Simulation summary

[PET-OMAD-S+D3(BJ) (machine-learned potential)] BaAgSeF (P4/nmm): lowest zone-center optical phonon frequency (negative if imaginary) = 59.31 cm^-1
[r2SCAN meta-GGA] Cu5In (C2/m), -3% biaxial strain in the (001) plane: lowest zone-center optical phonon frequency (negative if imaginary) = 63.35 cm^-1
[HSE06 hybrid DFT] V2CSb (P6_3/mmc): lowest zone-center optical phonon frequency (negative if imaginary) = 67.44 cm^-1
[rVV10] Pt3S4Se2 (P3m1): lowest zone-center optical phonon frequency (negative if imaginary) = 29.16 cm^-1
[HSE06 hybrid DFT] CaInVF6 (P312), -2.25% uniaxial strain along [0001]: lowest zone-center optical phonon frequency (negative if imaginary) = 53.18 cm^-1
[PET-OMat-S (machine-learned potential)] YAlF6 (Fm-3m): lowest zone-center optical phonon frequency (negative if imaginary) = 57.15 cm^-1
[DFT (PBEsol)] Y3LuCo4 (Cm): lowest zone-center optical phonon frequency (negative if imaginary) = 88.37 cm^-1
[PET-OMat-S (machine-learned potential)] La3YBi4 (Cmmm), +6.75% shear strain between [100] and [001]: lowest zone-center optical phonon frequency (negative if imaginary) = 42.97 cm^-1
[SevenNet-l3i5 (machine-learned potential)] Ti4WRu3 (I4/mmm): lowest zone-center optical phonon frequency (negative if imaginary) = 105.1 cm^-1
[MACE-MPA-0 (machine-learned potential)] ZnHgC4N4Se3S (P1) (remark: doubtful: it relaxed to a cell whose proportions differ from the given one's by over 8%): lowest zone-center optical phonon frequency (negative if imaginary) = 30.54 cm^-1
[SevenNet-0 (machine-learned potential)] Cs2Cd2F4BrCl (I4mm): lowest zone-center optical phonon frequency (negative if imaginary) = 50.18 cm^-1
[DFT (PBEsol)] Sr6SeSTe4 (C2/m): lowest zone-center optical phonon frequency (negative if imaginary) = 53.16 cm^-1, mean high-frequency relative permittivity = 5.950, n_avg (long-wavelength limit, mean over directions) = 2.439